monoclinic Cu₂Te₂Se (C2/m) by BEEF-vdW → ΔHf 0.03 eV/atom